Formula  Symmetry  Case  Method  m_loc(Se), q = +5, PAW-sphere projection [Bohr magnetons]  m_loc(Se), q = +3, PAW-sphere projection [Bohr magnetons]  m_loc(Se), q = +1, PAW-sphere projection [Bohr magnetons]
ZrSiO4  I41/amd  Se on O's site  r²SCAN  0.46  0.49  0.47